First-principles data

| compound | symmetry | system | functional | result |
|---|---|---|---|---|
| LiY₂AuO₂Te₂ | No. 115 | uniaxially strained by +2.4% along [100], zero transverse strain | DFT-HSE06 | theoretical minimum direct band gap 1.906 eV; strain energy 4.884 meV/atom; tension-positive uniaxial stress 3.236 GPa |
| FrAg₃S₂ | No. 164 | - | PBEsol0 | theoretical minimum direct band gap 3.816 eV |